crystal  functional  result
MoO(NH2)Cl adsorbed on Mo/N-terminated β-Mo2N(001)  rev-vdW-DF2  N-H bond length of the adsorbed species 1.02 Å; Mo-O bond length of the adsorbed species 1.82 Å
Ti(NH)F adsorbed on N/Ti-terminated TiN(100)  rev-vdW-DF2  N-H bond length of the adsorbed species 1.02 Å